First-principles data

polar o-HfO$_2$ with 6.25% of the cations replaced by Tm and 1.56% of the O sites left vacant as compensation, cell and ions relaxed to zero stress, single Hf$_{30}$Tm$_2$O$_{63}$ SQS cell, single-domain state, 1 along the long axis, 3 along P measured from the fluorite phase by r²SCAN+rVV10 (remark: not checked against measurements) => piezoelectric tensor component e$_{33}$ -1.31 C/m2, piezoelectric tensor component e$_{31}$ -1.32 C/m2, piezoelectric tensor component e$_{32}$ -1.37 C/m2, piezoelectric tensor component e$_{15}$ -0.18 C/m2, piezoelectric tensor component e$_{24}$ 0.61 C/m2
polar orthorhombic HfO$_2$ (space group Pca2_1) with 3.12% of the cations replaced by Ba and 3.12% by Mo, cell and ions relaxed to zero stress, single Hf$_{30}$BaMoO$_{64}$ SQS cell, single-domain state, 1 along the long axis, 3 along P measured from the fluorite phase by r²SCAN (remark: not checked against measurements; functionals disagree widely) => piezoelectric tensor component e$_{33}$ -1.72 C/m2
AlN (wurtzite), Sr content 12.5% and Hf content 12.5% of cation sites, fully relaxed, single Al$_{36}$Sr$_6$Hf$_6$N$_{48}$ SQS, single domain by r²SCAN+rVV10 (remark: not checked against measurements) => piezoelectric tensor component e$_{33}$ 1.35 C/m2, piezoelectric tensor component e$_{31}$ -0.58 C/m2, piezoelectric tensor component e$_{15}$ -0.34 C/m2, clamped-film piezoelectric coefficient e$_{31}$,f -1.14 C/m2
polar orthorhombic Hf$_{0.5}$Zr$_{0.5}$O$_2$ (space group Pca2_1) with 3.12% of the cations replaced by Si and 3.12% by Ce, cell and ions relaxed to zero stress, single Hf$_{15}$Zr$_{15}$SiCeO$_{64}$ SQS cell, single-domain state, 1 along the long axis, 3 along P measured from the fluorite phase by LDA (remark: not checked against measurements) => piezoelectric tensor component e$_{33}$ -1.54 C/m2, piezoelectric tensor component e$_{31}$ -1.11 C/m2, piezoelectric tensor component e$_{32}$ -1.51 C/m2, piezoelectric tensor component e$_{15}$ -0.08 C/m2, piezoelectric tensor component e$_{24}$ 0.79 C/m2
polar orthorhombic ZrO$_2$ (space group Pca2_1) with 3.12% of the cations replaced by Al and 3.12% by V, cell and ions relaxed to zero stress, single Zr$_{30}$AlVO$_{64}$ SQS cell, single-domain state, 1 along the long axis, 3 along P measured from the fluorite phase by GGA-PBEsol (remark: not checked against measurements) => piezoelectric tensor component e$_{33}$ -1.72 C/m2, piezoelectric tensor component e$_{31}$ -2.36 C/m2, piezoelectric tensor component e$_{32}$ -2.03 C/m2, piezoelectric tensor component e$_{15}$ -0.46 C/m2, piezoelectric tensor component e$_{24}$ 1.01 C/m2
polar orthorhombic (Pca21) HfO2 with Na on 6.25% of the cation sites and compensating vacancies on 4.69% of the O sites, stress-free, one quasi-random Hf30Na2O61 cell, single domain, axis 1 the long one and 3 along the polarization as counted from fluorite by r²SCAN (remark: not checked against measurements; functionals disagree widely) => piezoelectric tensor component e$_{33}$ -0.07 C/m2
Pca2₁ Hf$_{0.5}$Zr$_{0.5}$O$_2$ with 6.25% Sc on cation sites and 3.12% Cl on anion sites, cell and ions relaxed to zero stress, single Hf$_{15}$Zr$_{15}$Sc$_2$O$_{62}$Cl$_2$ SQS cell, single-domain state, 1 along the long axis, 3 along P measured from the fluorite phase by HSE (remark: not checked against measurements) => piezoelectric tensor component e$_{33}$ -1.78 C/m2, piezoelectric tensor component e$_{31}$ -2.27 C/m2, piezoelectric tensor component e$_{32}$ -1.80 C/m2, piezoelectric tensor component e$_{15}$ -0.43 C/m2, piezoelectric tensor component e$_{24}$ 0.51 C/m2
polar orthorhombic Hf$_{0.5}$Zr$_{0.5}$O$_2$ whose cation sites are 6.25% Gd and 3.12% Ti, with 1.56% of the O sites vacant to compensate, cell and ions relaxed to zero stress, single Zr$_{15}$Hf$_{14}$Gd$_2$TiO$_{63}$ SQS cell, single-domain state, 1 along the long axis, 3 along P measured from the fluorite phase by r²SCAN+rVV10 (remark: not checked against measurements; functionals disagree widely) => piezoelectric tensor component e$_{33}$ -1.22 C/m2
HfO$_2$ in the polar orthorhombic Pca2_1 structure with Mg replacing 3.12% of the cations and O vacancies on 1.56% (compensating) and 3.12% (uncompensated) of the O sites, cell and ions relaxed to zero stress, single Hf$_{31}$MgO$_{61}$ SQS cell, single-domain state, 1 along the long axis, 3 along P measured from the fluorite phase by GGA-PBEsol (remark: not checked against measurements) => piezoelectric tensor component e$_{33}$ -1.44 C/m2, piezoelectric tensor component e$_{31}$ -1.32 C/m2, piezoelectric tensor component e$_{32}$ -1.31 C/m2, piezoelectric tensor component e$_{15}$ -0.21 C/m2, piezoelectric tensor component e$_{24}$ 0.63 C/m2
polar orthorhombic HfO$_2$ (space group Pca2_1) with 6.25% of the cations replaced by Ba and 12.5% by Nb, cell and ions relaxed to zero stress, single Hf$_{26}$Nb$_4$Ba$_2$O$_{64}$ SQS cell, single-domain state, 1 along the long axis, 3 along P measured from the fluorite phase by r²SCAN+rVV10 (remark: not checked against measurements) => piezoelectric tensor component e$_{33}$ -1.40 C/m2, piezoelectric tensor component e$_{31}$ -2.29 C/m2, piezoelectric tensor component e$_{32}$ -2.13 C/m2, piezoelectric tensor component e$_{15}$ -0.38 C/m2, piezoelectric tensor component e$_{24}$ 0.56 C/m2
wurtzite GaN with Zn on 12.5% of the cation sites and Ge on 12.5% of the cation sites, stress-free, one quasi-random Ga36Zn6Ge6N48 cell, single domain by r²SCAN+rVV10 (remark: not checked against measurements) => piezoelectric tensor component e$_{33}$ 0.73 C/m2, piezoelectric tensor component e$_{31}$ -0.43 C/m2, piezoelectric tensor component e$_{15}$ -0.30 C/m2, clamped-film piezoelectric coefficient e$_{31}$,f -0.61 C/m2
Pca2₁ Hf$_{0.5}$Zr$_{0.5}$O$_2$ with 6.25% Al on cation sites and 3.12% Cl on anion sites, cell and ions relaxed to zero stress, single Hf$_{15}$Zr$_{15}$Al$_2$O$_{62}$Cl$_2$ SQS cell, single-domain state, 1 along the long axis, 3 along P measured from the fluorite phase by r²SCAN (remark: not checked against measurements) => piezoelectric tensor component e$_{33}$ -1.87 C/m2, piezoelectric tensor component e$_{31}$ -3.08 C/m2, piezoelectric tensor component e$_{32}$ -2.14 C/m2, piezoelectric tensor component e$_{15}$ -0.56 C/m2, piezoelectric tensor component e$_{24}$ 0.41 C/m2
polar orthorhombic (Pca21) ZrO2 with Y on 3.12% of the cation sites and H on 1.56% of the anion sites, stress-free, one quasi-random Zr31YO63H cell, single domain, axis 1 the long one and 3 along the polarization as counted from fluorite by LDA (remark: not checked against measurements) => piezoelectric tensor component e$_{33}$ -1.73 C/m2, piezoelectric tensor component e$_{31}$ -1.10 C/m2, piezoelectric tensor component e$_{32}$ -1.68 C/m2, piezoelectric tensor component e$_{15}$ -0.16 C/m2, piezoelectric tensor component e$_{24}$ 0.75 C/m2
GaN (wurtzite), Be content 12.5% and Ge content 12.5% of cation sites, fully relaxed, single Ga$_{36}$Be$_6$Ge$_6$N$_{48}$ SQS, single domain by r²SCAN (remark: not checked against measurements) => piezoelectric tensor component e$_{33}$ 0.55 C/m2, piezoelectric tensor component e$_{31}$ -0.33 C/m2, piezoelectric tensor component e$_{15}$ -0.22 C/m2, clamped-film piezoelectric coefficient e$_{31}$,f -0.46 C/m2
polar o-HfO$_2$ with 6.25% of the cations replaced by Lu and 1.56% of the O sites left vacant as compensation, one Hf$_{30}$Lu$_2$O$_{63}$ quasi-random supercell as a single-domain (111) film, equibiaxial strain of +2%, Voigt axes set with 1 on the long axis and 3 on the polarization vector counted from the fluorite structure by r²SCAN (remark: not checked against measurements) => piezoelectric tensor component e$_{33}$ -1.38 C/m2, piezoelectric tensor component e$_{31}$ -2.96 C/m2, piezoelectric tensor component e$_{32}$ -1.79 C/m2, piezoelectric tensor component e$_{15}$ -0.50 C/m2, piezoelectric tensor component e$_{24}$ 0.59 C/m2
polar orthorhombic (Pca21) HfO2 with La on 6.25% of the cation sites and compensating vacancies on 1.56% of the O sites, with the dopants filling adjacent cation planes in turn, normal to the polar phase's c axis, stress-free, Hf30La2O63 cell, single domain, axis 1 the long one and 3 along the polarization as counted from fluorite by r²SCAN+rVV10 (remark: not checked against measurements) => piezoelectric tensor component e$_{33}$ -1.53 C/m2, piezoelectric tensor component e$_{31}$ -1.63 C/m2, piezoelectric tensor component e$_{32}$ -1.57 C/m2, piezoelectric tensor component e$_{15}$ -0.25 C/m2, piezoelectric tensor component e$_{24}$ 0.64 C/m2
beryllium-doped wurtzite ZnO (8.33% of cation sites), (0001) film, +3% epitaxial strain, one Zn$_{44}$Be$_4$O$_{48}$ SQS supercell, single-domain state by GGA-PBEsol (remark: not checked against measurements) => piezoelectric tensor component e$_{33}$ 1.69 C/m2, piezoelectric tensor component e$_{31}$ -0.37 C/m2, piezoelectric tensor component e$_{15}$ -0.36 C/m2, clamped-film piezoelectric coefficient e$_{31}$,f -1.34 C/m2
polar orthorhombic (Pca21) Hf0.5Zr0.5O2 with La on 6.25% of the cation sites and Cl on 3.12% of the anion sites, stress-free, one quasi-random Hf15Zr15La2O62Cl2 cell, single domain, axis 1 the long one and 3 along the polarization as counted from fluorite by HSE (remark: not checked against measurements) => piezoelectric tensor component e$_{33}$ -1.42 C/m2, piezoelectric tensor component e$_{31}$ -2.08 C/m2, piezoelectric tensor component e$_{32}$ -1.93 C/m2, piezoelectric tensor component e$_{15}$ -0.34 C/m2, piezoelectric tensor component e$_{24}$ 0.59 C/m2
polar orthorhombic ZrO$_2$ (space group Pca2_1) with 3.12% of the cations replaced by Ba and 3.12% by Mo, cell and ions relaxed to zero stress, single Zr$_{30}$BaMoO$_{64}$ SQS cell, single-domain state, 1 along the long axis, 3 along P measured from the fluorite phase by GGA-PBEsol (remark: not checked against measurements) => piezoelectric tensor component e$_{33}$ -2.00 C/m2, piezoelectric tensor component e$_{31}$ -2.70 C/m2, piezoelectric tensor component e$_{32}$ -1.98 C/m2, piezoelectric tensor component e$_{15}$ -0.32 C/m2, piezoelectric tensor component e$_{24}$ 0.91 C/m2
wz-Zn$_{0.67}$Mg$_{0.33}$O with Ga and compensating vacancies on 8.33% and 4.17% of the cation lattice sites, respectively, fully relaxed, single Zn$_{26}$Mg$_{16}$Ga$_4$O$_{48}$ SQS, single domain by LDA (remark: not checked against measurements) => piezoelectric tensor component e$_{33}$ 1.86 C/m2, piezoelectric tensor component e$_{31}$ -0.62 C/m2, piezoelectric tensor component e$_{15}$ -0.45 C/m2, clamped-film piezoelectric coefficient e$_{31}$,f -1.91 C/m2
polar orthorhombic (Pca21) Hf0.75Zr0.25O2 with Ti on 3.12% of the cation sites, stress-free, one quasi-random Hf23Zr8TiO64 cell, single domain, axis 1 the long one and 3 along the polarization as counted from fluorite by r²SCAN+rVV10 (remark: not checked against measurements) => piezoelectric tensor component e$_{33}$ -1.56 C/m2, piezoelectric tensor component e$_{31}$ -1.91 C/m2, piezoelectric tensor component e$_{32}$ -1.71 C/m2, piezoelectric tensor component e$_{15}$ -0.32 C/m2, piezoelectric tensor component e$_{24}$ 0.68 C/m2
polar o-Hf$_{0.25}$Zr$_{0.75}$O$_2$ with 6.25% of the cations replaced by Ca and 3.12% of the O sites left vacant as compensation, cell and ions relaxed to zero stress, single Zr$_{23}$Hf$_7$Ca$_2$O$_{62}$ SQS cell, single-domain state, 1 along the long axis, 3 along P measured from the fluorite phase by r²SCAN (remark: not checked against measurements) => piezoelectric tensor component e$_{33}$ -1.06 C/m2, piezoelectric tensor component e$_{31}$ -1.19 C/m2, piezoelectric tensor component e$_{32}$ -1.65 C/m2, piezoelectric tensor component e$_{15}$ -0.21 C/m2, piezoelectric tensor component e$_{24}$ 0.60 C/m2
wurtzite AlN with Fe on 8.33% of the cation sites, stress-free, one quasi-random Al44Fe4N48 cell, single domain by r²SCAN (remark: not checked against measurements) => piezoelectric tensor component e$_{33}$ 1.40 C/m2, piezoelectric tensor component e$_{31}$ -0.55 C/m2, piezoelectric tensor component e$_{15}$ -0.27 C/m2, clamped-film piezoelectric coefficient e$_{31}$,f -0.97 C/m2
cadmium-doped wurtzite ZnO (25% of cation sites), (0001) film, 0% epitaxial strain, one Zn$_{36}$Cd$_{12}$O$_{48}$ SQS supercell, single-domain state by GGA-PBEsol (remark: not checked against measurements; the gap is narrow, which makes responses unsure) => piezoelectric tensor component e$_{33}$ 1.36 C/m2, piezoelectric tensor component e$_{31}$ -0.65 C/m2, piezoelectric tensor component e$_{15}$ -0.51 C/m2, clamped-film piezoelectric coefficient e$_{31}$,f -1.44 C/m2